{"formula": "dried amorphous SiO2 surface with strained, exposed Si and a free OH density of 1.4 nm⁻²", "case": "C atom (in C9H24N3Zr; bonded to 2 H, N and C; C-N 1.45 Å, C-C 1.53 Å; one of 2 alike) of reacted Zr(NEtMe)4 (split into C9H24N3Zr (on O and Si) and C3H8N (on Si)), coverage = 0.69/nm2", "xc": "PBEsol ΔSCF on r2SCAN+rVV10 geometries", "remark": "its lab check passed, but had no case like this; one small patch, and a learned potential made the glass; the surface is metastable, as it has a lower form; other products may be lower", "C 1s core-level binding energy (CLBE, from the surface's pre-adsorption vacuum level, aligned to one measured peak) [eV]": 291.17}
{"formula": "Cu(111) (clean surface)", "case": "C atom (in C4H13AlN; bonded to 3 H and N; one of 2 alike) of reacted AlH3(NEtMe2) (split into C4H13AlN (on Cu) and H (on Cu)), coverage = 1.14/nm2", "xc": "PBEsol ΔSCF on r2SCAN+rVV10 geometries", "remark": "its lab check passed, but had no case like this; other products may be lower; the hole is probably overscreened in this small cell", "binding energy Eb of the carbon 1s level with respect to the Fermi energy after calibration to one experimental line [eV]": 286.52}